Computed values

## In4TlI5 (R-3m)
vdW-DF3-opt2 results
remark: doubtful
electron effective mass m*: 0.29 m_0